Calculated properties

α-quartz SiO2 [P3_221], N_O-C_O pair, minimum-energy configuration at every charge state by hybrid DFT (HSE06) (remark: the supercell may bias an open shell's anisotropy; depends on the cell's size; not checked against measurements) → formation energy relative to the unstrained crystal at -1.5% hydrostatic volume strain, defect charge 0 -69 meV, formation energy relative to the unstrained crystal at +1.5% hydrostatic volume strain, defect charge 0 85 meV, change in defect formation energy at -2% biaxial strain in the (001) plane for charge state 0 -200 meV, change in defect formation energy at +2% biaxial strain in the (001) plane for charge state 0 311 meV, change in defect formation energy at -1% strain under uniaxial stress along [100] for charge state 0, most favorable orientation -123 meV, change in defect formation energy at +1% strain under uniaxial stress along [100] for charge state 0, most favorable orientation -21 meV
gaseous AlCl2(iPr-amd), name: dichloro(N,N'-diisopropylacetamidinato)aluminium by G0W0@ωB97X-D3(BJ)//ωB97X-D3(BJ) → binding energy of the occupied level numbered 1 from the HOMO, degenerate sets counted once 8.7 eV
elementary step CCHCHCHC* + * → CHCHCHC* + C* on Rh(100) by r2SCAN+rVV10//rev-vdW-DF2 (remark: not checked against measurements) → ΔE of reaction with adsorbates at infinite separation -0.42 eV
adsorbate-free Mo (110) facet, O atom (in C11H10Co2O5; bonded to C, and to Mo of the surface; one of 2 alike) of the adsorbed product of the step CCTBA → CO* + C11H10Co2O5* (CCTBA dissociates at its Co-C bond), at a coverage of 0.89/nm² by PBEsol ΔSCF on r2SCAN+rVV10 geometries (remark: not checked against measurements; the product may have lower forms) → ΔEB(O 1s) + Φ(adsorbate-free surface), relative to gaseous Co2(CO)6(HC≡CtBu), O bonded to C -3.76 eV
interphase-boundary diffusion of Ag along coincidence-matched Cu(111)/β-Si3N4(0001), domain-matched at 9:1 surface unit cells, 0° twist, Si3N4 carrying strains of -0.3% and -0.3% by DFT-PBEsol (remark: the same calculation in r2SCAN missed its lab check; an idealized interface) → energy of substitutional Ag relative to the lowest-energy Ag configuration there 0.00 eV, energy of substitutional Ag paired with an Cu-site vacancy, relative to the lowest-energy Ag state there 0.54 eV, E(Ag interstitial or interstitialcy) − E(most stable Ag state there) 0.54 eV
slab of Si(110) whose top-layer atoms are each capped with one H, etch step (*Si)(*SiH)2Si• + COF2(g) → (*Si)(*SiH)2SiF + COF(g) (the dangling bond taking F from COF2), 1.25 nm² slab model by HSE06-D3(BJ)//r2SCAN+rVV10 with a CCSD(T) cluster correction (remark: not checked against measurements) → E_ads of the reactant (negative if bound) -0.17 eV, reaction energy from separated reactants to separated products -0.57 eV, reaction energy from separated reactants to adsorbed products -0.73 eV, E_des of the gaseous product 0.16 eV
Cu [Fm-3m], substitutional-interstitial Rh-H pair (Rh on the Cu site), 108-site cell, d_pair = 3.18 Å, 3 host neighbors in common, CN(H–Cu) = 6 by DFT (r2SCAN) → change in relaxation volume upon pair formation 0.1 Å³, max. displacement of a matrix atom 0.05 Å, Bader charge on Rh -0.44 e, shortest Rh-Cu interatomic distance 2.54 Å, displacement of Rh from the ideal lattice site 0.04 Å, Bader charge on H -0.27 e
reaction Ru(acac)2(CO)2* → Ru(CH3C(O)CC(CH3)O)(acac)(CO)2* + H* on Al-terminated RuAl(100) precovered with 2.5 CH3 per nm², 1.61 nm² cell, acac: acetylacetonate by rev-vdW-DF2 (remark: this method missed its lab check on clean surfaces' barriers; the barrier may be far too high, as the path may not begin at the reactant's lowest pose) → activation energy (Ea) relative to the adsorbed reactant state 1.46 eV
TiSi2 [Cmcm], Co_Si center, energetically preferred site among the inequivalent ones by DFT (r2SCAN) (remark: not checked against measurements) → solution energy of Co relative to bulk Co and bulk Si 0.03 eV
monoclinic HfO2, Cr_Hf center, charge state -1, 3 unpaired electrons, free-carrier scattering neglected, defect concentration 1 × 10²⁰ cm⁻³, directionally averaged by HSE06 (partly with r2SCAN force constants) + T-matrix and Boltzmann transport (remark: the same calculation in r2SCAN missed its lab check on dopants that give free carriers; the defect's scattering is probably a little low; leaves out scattering by the defect's spin or reorientation; the host's anharmonic force constants fit less well than usual) → lattice thermal conductivity at 300 K with defect scattering from force-constant changes only 11.9 W/m-K
beta-Ga2O3 [C2/m], Mg on Ga's site next to S on O's site, in its lowest form at each charge by hybrid DFT (HSE06) (remark: not checked against measurements) → ε(+3/+1) − E_VBM at ΔV/V = -1.5% (hydrostatic) 1.680 eV, ε(+3/+1) − E_VBM at ΔV/V = +1.5% (hydrostatic) 1.770 eV, (+3/+1) charge transition level above the VBM at -2% biaxial strain in the (001) plane 1.744 eV, (+3/+1) charge transition level above the VBM at +2% biaxial strain in the (001) plane 1.609 eV, thermodynamic transition level ε(+3/+1) relative to the valence band maximum, uniaxial stress along [100] giving -1% strain 1.729 eV, thermodynamic transition level ε(+3/+1) relative to the valence band maximum, uniaxial stress along [100] giving +1% strain 1.717 eV
β-Si3N4, H_i-V_N pair, N site type: 3 × Si at mean 1.74 Å, spin polarization 1 μB at q = -1 and 0 μB at q = -2, metastable minimum used for q = -2 by DFT (r2SCAN) (remark: one charge is never the lowest (negative U); this method missed its lab check) → (−/2−) CTL above the VBM 3.42 eV, (−/2−) CTL below the CBM 1.57 eV
the aqueous reaction H2O2 + Hf(OH)3(OHfF2(OH)) → HfF2(OH)(OOH) + Hf(OH)4, undissociated molecules at 1 mol/L in pure water, no explicit solvent by r2SCAN-D4/SMD//B3LYP-D4 (remark: checked against only a few measurements) → ΔG_rxn at 25 °C 4.5 kJ mol⁻¹
a-In-Ge-O (In:Ge = 5:1) containing an H_i defect, N = 155 atoms, sample 4, EF − E_CBM = 0, with respect to ½H2 by DD-PBE0 (remark: a learned potential made the glass; not checked against measurements; includes a lasting rearrangement of the glass) → minimum E_form over sites (q = -1, hydroxyl next to 2 trapped electrons) -0.46 eV
wurtzite AlN, Sb_N center, μ_tot(q = +2) = 2 μB, μ_tot(q = +1) = 1 μB by DD-r2SCAN (remark: the spin is unsure; such values missed their lab check) → vertical PL energy, conduction band electron captured by the defect at q = +2 4.09 eV, vertical absorption energy for exciting an electron from the defect at charge +1 to the conduction band 5.45 eV, vertical optical emission energy, defect to valence band, charge +1 before capture 1.19 eV, vertical absorption energy for exciting a valence band electron to the defect at charge +2 2.56 eV
short-circuited Au(111)/wurtzite Ga0.67Sc0.33N(0001)/Au(111) capacitor, 8 cation monolayers, alloy ordered with zigzag chains of the minor cation, misfit taken up by straining the fcc Au, atomically abrupt interfaces, no domain walls, numbering starts at the interface with negative polarization charge by r2SCAN+rVV10 (remark: not checked against measurements) → Fermi-level density of states of cation layer 7 0.0064 per eV per cation, Fermi-level density of states of cation layer 8 0.031 per eV per cation